DFT results

compound & space group & theory & plasma frequency [eV] & root-mean-square Fermi velocity [×10⁵ m/s] & ρ$_0$ × λ [×10⁻¹⁶ Ω m²] & min. plasma freq. [eV] & maximum plasma frequency [eV] & ρλ along the most favorable axis [×10⁻¹⁶ Ω m²] \\
\hline
Hf2Pd3Cu2 & C2/m & r²SCAN & 3.74 & 4.87 & 18.3 & 3.00 & 4.29 & 13.8 \\
intermetallic La$_7$CoAu$_2$ & No. 15 & r²SCAN & 1.67 & 1.77 & 34.1 & 1.50 & 1.85 & 29.8 \\
intermetallic TiFe$_2$Co$_3$ & No. 65 & r²SCAN & 3.37 & 4.04 & 19.2 & 3.13 & 3.73 & 16.8 \\
Sr2MnRh4Sb3 & P-4m2 & r²SCAN & 2.25 & 2.79 & 29.9 & 1.10 & 2.65 & 21.8 \\
Co$_4$Ga$_3$Ge (cobalt gallium germanide) & No. 123 & r²SCAN & 4.46 & 5.17 & 13.3 & 2.92 & 5.06 & 10.4 \\
intermetallic Ca$_2$Au$_9$Bi & No. 166 & r²SCAN & 3.78 & 6.80 & 24.4 & 3.35 & 4.52 & 18.0 \\
Bi$_2$CuTiS$_5$ (bismuth copper titanium sulfide) & No. 36 & r2SCAN+rVV10 & 1.70 & 2.67 & 50.1 & 1.08 & 2.25 & 27.6 \\
Ho2Au2Sn & P42/mnm & r²SCAN & 3.30 & 5.43 & 27.1 & 2.81 & 4.10 & 16.5 \\